{"compound": "CoSi2", "space_group": "Fm-3m", "system": "B on Co's site", "method": "r²SCAN + defect scattering theory", "remark": "not checked against measurements", "residual resistivity in the dilute limit [μΩ cm per at.%]": 8.51}
{"compound": "Zr2Si (dizirconium silicide)", "space_group": "I4/mcm, tetragonal", "system": "substitutional N (N_Si) in the off-centre configuration", "method": "LAK + defect scattering theory", "remark": "not checked against measurements", "residual resistivity in the dilute limit (averaged over directions) [μΩ cm per at.%]": 13.7}